Within r2SCAN, Ba3Ag8 intermetallic (Immm) is found to have a formation energy of -0.2 eV atom⁻¹.
Within r2SCAN, YCoSn2 intermetallic (P-1) is found to have a formation energy of -0.4 eV atom⁻¹.
Within r2SCAN, YCmO4 (R-3m) is found to have a formation energy of -3.1 eV atom⁻¹.
Pd4Cu2Al intermetallic (P1) was studied in r2SCAN, where its formation energy equals -0.4 eV atom⁻¹.
Within r2SCAN, Tl-2201 (Tl-2201) (I4/mmm) is found to have a formation energy of -1.6 eV atom⁻¹.
Zn2InSbO6 (C2/c) was studied in r2SCAN, where its formation energy equals -1.6 eV atom⁻¹.
Within r2SCAN+U, FeCm2SbO7 (Imma) is found to have a formation energy of -2.6 eV atom⁻¹.
Within r2SCAN, the lanthanum rhodium platinum germanide La2RhPt7Ge (Amm2) is found to have a formation energy of -0.9 eV atom⁻¹.
Sc2Co2In intermetallic (Cmmm) was studied in r2SCAN, where its formation energy equals -0.3 eV atom⁻¹.
Within r2SCAN, Cu3Au-type Ag3Au is found to have a formation energy of -0.1 eV atom⁻¹.
the lanthanum magnesium platinum silicide LaMg2PtSi (I4mm) was studied in r2SCAN, where its formation energy equals -0.8 eV atom⁻¹.
Within r2SCAN+rVV10, the rubidium cerium rhodium sulfide RbCeRhS3 (P21/m) is found to have a formation energy of -1.5 eV atom⁻¹.